Task: estimate the r2SCAN+rVV10 result for TaNiB (Cmcm, No. 63).
Answer: density of states within about 0.2 eV of the Fermi level 0.317 states/eV per atom

Task: estimate the rev-vdW-DF2 result for a P atom occupying a Te lattice site (PTe) in La2BiTe (R-3m, No. 166) (1-in-7 replacement) (remark: doubtful: it includes the strain energy of another functional's geometry).
Answer: substitution energy 0.08 eV

Task: estimate the HSE06 result for neutral interstitial Cu (Cu(i)) in ordered Hf0.5Zr0.5O2 (I41md, No. 109) (24 atoms per supercell).
Answer: largest shift of a host atom 0.339 Å

Task: estimate the r²SCAN result for ordered TiMn4Al0.5Ga0.5 (P-4m2, No. 115).
Answer: density of states within about 0.4 eV of the Fermi level 1.159 states/eV per atom and energy of mixing from TiMn4Al and TiMn4Ga in the F-43m structure -0.646 meV/atom

Q: What does TM give for a C atom occupying an O lattice site (CO) (next to 1 Ta) in Ba4CaTa3O12 (Im-3m, No. 229) (8.33% C doping)?
A: The density of states within about 0.4 eV of the Fermi level is 0.282 states/eV per atom.

Q: What does PBEsol give for a neutral vacancy on the Ir sublattice (VIr) (site 2 of 3) in La2Ir4CoAs3 (P-4m2, No. 115) (30 atoms per supercell)?
A: The density of states within about 0.4 eV of the Fermi level is 0.652 states/eV per atom, the spin polarisation near the Fermi level is -18.72 %, the net spin moment of the cell is 5.252 μB and the largest spin moment on one atom is 1.542 μB.

Task: estimate the r²SCAN result for V4ZnAlC2 (Amm2, No. 38).
Answer: density of states within about 0.4 eV of the Fermi level 0.583 states/eV per atom

Q: What does EAM (force field) give for Ag3Cu2Al3 (R3m, No. 160)?
A: The lowest optical phonon at the zone centre (negative if imaginary) is 34.19 cm⁻¹.

Q: What does r²SCAN give for a LaCoGeN(100) slab (P4/nmm, No. 129) (5.7 Å thick film)?
A: The density of states within about 0.2 eV of the Fermi level is 0.465 states/eV per atom, the spin polarisation near the Fermi level is -18.48 % and the largest spin moment on one atom is 1.632 μB.

Q: What does rev-vdW-DF2 give for Se3S5 (P1, No. 1)?
A: The formation energy is 0.03 eV/atom.

Q: What does AK13 give for Au substituting for In in InGaZnO4 (R3m) (1 in 4)?
A: The calculated widest gap near the Fermi level is 0.773 eV and the calculated gap between filled and empty levels is 0.773 eV.
As measured, undoped InGaZnO4 (phase not stated) has a band gap of 3.4 eV.

Task: estimate the HSE06 result for a Zn atom occupying a Hg lattice site (ZnHg) (site 1 of 3) in Hg5O4Br2 (Ibam, No. 72) (1-in-20 replacement).
Answer: calculated widest gap near the Fermi level 1.376 eV and calculated gap between filled and empty levels 1.376 eV

Task: estimate the r2SCAN+rVV10 result for a Ca3Zn4(010) slab (Immm, No. 71) (8.8 Å thick film).
Answer: surface energy 1.00 J/m2

Task: estimate the MACE-MPA-0 (machine-learned potential) result for a PtCu3(11-20) slab (R-3m, No. 166) (6.6 Å thick film).
Answer: surface energy 1.63 J/m2

Q: What does vdW-DF2 give for the (101) surface of Sc5Ru4In (P4/mmm) (9.4 Å film)?
A: The calculated band gap is 0.00 eV.

Q: What does PBEsol give for a Pb atom occupying an In lattice site (PbIn) in CuInSiTe4 (I-4, No. 82) (1-in-5 replacement)?
A: The substitution energy is 0.88 eV.